We ran DFT-PBEsol on Ga$_{3}$Zn (space group Pm-3m) (remark: without LO-TO splitting) and found that its highest-frequency Γ mode without LO–TO splitting is 165 cm^-1. We ran DFT-PBE on a nanosheet of BiAsSeTe$_{2}$ and found that its VBM depth below vacuum is 5.02 eV. We ran DFT-PBE on Mg$_{2}$Zn$_{2}$S$_{3}$Se (space group Amm2) (under biaxial strain of -1% in the (100) plane) and found that its a-axis length is 4.009 angstrom, its cell length b is 7.910 angstrom, its c-axis length is 11.20 angstrom, its crystal density is 3.315 g/cm3, its mean NN distance is 2.402 angstrom and its smallest first-neighbour distance of sulfur is 2.366 angstrom. When Mg$_{2}$CdZn$_{2}$S$_{5}$ (space group Imm2) is calculated with DFT (LDA), the computed smallest valence-to-conduction band gap at the same k-point is 1.900 eV. We ran DFT-r2SCAN on RbKH$_{4}$N$_{2}$ (space group Pm) (remark: doubtful) and found that its direction-averaged hole mass m$_{h}$ (harmonic mean) is 1.829 m_e. We ran DFT-r2SCAN on ordered Sn$_{0.5}$Si$_{0.5}$O$_{2}$ (space group Cmmm) and found that its volume is 9.9 Å3/atom. When VHf$_{2}$NbC$_{4}$ (space group Pmmm) is calculated with TPSS, the density of states N(E) averaged over approximately E$_{F}$ ± 0.2 eV is 0.399 states/eV per atom. We ran PBEsol+D3 on Ag3Cu3Sn2 (space group Pm) (-1.6% uniaxial strain along [001]) and found that its computed energy band gap is 0.00 eV. We ran DFT-PBEsol on InGa$_{5}$N$_{6}$ (space group Cm) (under biaxial strain of +3% in the (001) plane) and found that its volume is 12.4 Å3/atom. We ran DFT-PBEsol on CsScBr$_{2}$Cl (space group P4/mmm) (under biaxial strain of +2.25% in the (110) plane) and found that its density of states N(E) averaged over approximately E$_{F}$ ± 0.2 eV is 0.553 states/eV per atom, its strain energy is 5.076 meV per atom and its mean biaxial stress (tension positive) is 1.259 GPa. We ran HSE06@PBE on 2H-ZnS and found that its computed energy band gap is 3.20 eV. Experiment gives ZnS (P63mc) a band gap of 3.91 eV (2H, 2 K, gap at Gamma). We ran DFT-r2SCAN on Ba$_{6}$AgIn (space group P-6m2) and found that its density of states N(E) averaged over approximately E$_{F}$ ± 0.2 eV is 1.299 states/eV per atom. When SnSeTe (space group P3m1) is calculated with PBE+D3(BJ), the density of states N(E) averaged over approximately E$_{F}$ ± 0.4 eV is 0.516 states/eV per atom. We ran DFT-PBEsol on Sr$_{2}$GaMnO$_{5}$F (space group Pmmm) ([100], [001] shear strain component = +3%) (remark: not the ground state) and found that its net magnetization is 0.30 Bohr magnetons per atom. We ran DFT-r2SCAN on GeSiCSn (space group Pmm2) and found that its a-axis length is 3.179 angstrom, its cell length b is 4.024 angstrom, its c-axis length is 5.647 angstrom, its crystal density is 5.320 g/cm3 and its mean NN distance is 2.112 angstrom. When InBP$_{2}$ (space group P3m1) is calculated with DFT-PBE, the volume is 18.5 Å3/atom. We ran DFT-PBE on AuCdSn$_{2}$ (space group P-6m2) and found that its density of states N(E) averaged over approximately E$_{F}$ ± 0.2 eV is 0.475 states/eV per atom. When Mo$_{4}$Se$_{4}$TeS$_{3}$ (space group Cm) (uniaxial strain ∥ [100]: +3%) is calculated with PBE0, the computed energy band gap is 1.87 eV. When Nd$_{2}$Fe$_{13}$Co$_{4}$B$_{2}$ (space group C2/m) is calculated with DFT-PBE, the a-axis length is 9.665 angstrom, the cell length b is 8.696 angstrom, the c-axis length is 6.547 angstrom and the conventional unit cell angle β is 98.20 degrees. We ran optB86b-vdW on Al$_{3}$N$_{2}$P (space group P3m1) and found that its density of states N(E) averaged over approximately E$_{F}$ ± 0.4 eV is 0.073 states/eV per atom. When Al4TeSeS2 (space group P3m1, trigonal) (keeping the Ga4TeSeS2 lattice) is calculated with MACE-MPA-0+D3(BJ) (machine-learned potential), the compression modulus is 31 GPa. We ran DFT-r2SCAN on Hg$_{6}$S$_{5}$Se (space group P3m1) and found that its formation energy is -0.23 eV atom⁻¹. We ran DFT-PBE on Al2GaInN12Sc8 (space group P-1) ((001) plane strained biaxially by -4.5%, remaining dimensions unchanged) and found that its mean NN distance is 2.121 angstrom, its smallest first-neighbour distance of gallium is 2.104 angstrom and its maximum first-shell bond length around gallium is 2.134 angstrom. We ran PW91 on TiS (space group P-6m2) (remark: doubtful: it includes the strain energy of another functional's geometry) and found that its energy per atom referenced to the R-3m structure is -131.1 meV per atom. When TbYAl4 (space group P6/mmm) (-2.4% biaxial strain in the (11-20) plane) is calculated with DFT-PBEsol, the strain component in the direction normal to (11-20) is 1.170 %. When CsAu (space group Pm-3m) (uniaxial strain ∥ [111]: -0.75%) is calculated with DFT (LDA), the lowest zone-centre optic mode frequency (negative when imaginary) is 68.00 cm^-1. When HfTi$_{5}$N$_{6}$ (space group C2/m) (uniaxial strain ∥ [100]: -1.6%) is calculated with DFT-PBEsol, the density of states N(E) averaged over approximately E$_{F}$ ± 0.4 eV is 0.392 states/eV per atom, the strain energy is 3.753 meV per atom and the uniaxial stress (tension positive) is -7.695 GPa. We ran DFT-PBE on TaWMo$_{2}$Ge$_{4}$Si$_{4}$ (space group Imm2) and found that its maximum first-shell bond length around germanium is 2.769 angstrom. We ran optB88-vdW on Sn$_{2}$Ge$_{2}$SSe$_{3}$ (space group Pm) and found that its direction-averaged hole mass m$_{h}$ (harmonic mean) is 0.444 m_e. We ran DFT-HSE06 on NaCl-type ZnTe and found that its computed energy band gap is 0.00 eV. As measured, ZnTe (F-43m) has a band gap of 2.2 eV (approximate). We ran SevenNet-l3i5 (machine-learned potential) on ordered Ge$_{0.5}$Si$_{0.5}$S$_{2}$ (space group I-4) (under biaxial strain of +1% in the (001) plane) and found that its strain energy is 0.269 meV per atom and its mean biaxial stress (tension positive) is 0.173 GPa. We ran rev-vdW-DF2 on HfSnS$_{2}$Se$_{2}$ (space group P3m1) and found that its a-axis length is 3.714 angstrom, its c-axis length is 12.12 angstrom, its crystal density is 5.953 g/cm3, its mean NN distance is 2.635 angstrom, its smallest first-neighbour distance of selenium is 2.667 angstrom and its maximum first-shell bond length around selenium is 2.671 angstrom.